[r²SCAN shifted to the HSE06 gap] Li2PbGeSe2S2 (space group C2): refractive index (589 nm, nearly ⊥ ab plane) = 2.82, index of refraction along b at a wavelength of 589 nm = 2.88, refractive index for 589 nm light polarised at an angle of 9° to the a-axis = 2.99
[r2SCAN] MgH2 (magnesium dihydride) (space group Pbca): shear modulus μ = 38.4 GPa, modulus of elasticity in tension = 93.2 GPa, Poisson's ratio (μ) = 0.21, theoretical density = 1.63 g/cm^3, incompressibility K = 53.7 GPa, Ranganathan–Ostoja-Starzewski anisotropy index = 0.24 [measured: bulk modulus 49.8 GPa (AuSn2 type); MgH2 (rutile, P42/mnm): density 1.419 g/cm³ (X-ray)]
[r²SCAN with spin–orbit coupling] Ca2SnTe3 (calcium tin telluride) (space group Immm): valence-band spin splitting = 0.00 meV, VB spin-splitting coefficient α = 0.00 eV Å, spin splitting of the conduction band = 0.00 meV, CB spin-splitting coefficient α = 0.00 eV Å
[r²SCAN+U] Mn6O5F7 (space group C2): atomic volume = 11.4 Å3/atom